Simulation summary

Crystal & System & Method & Remark & Lowest segregation energy relative to the same kind of site in bulk CoSi$_{2}$ (negative if bound) [eV] \\
\hline
interstitial H at the Σ3 (112)[1-10] symmetric tilt grain boundary in fluorite CoSi2 & solute concentration per unit boundary area: 0.96 nm⁻² & PBEsol & not checked against measurements & -0.44 \\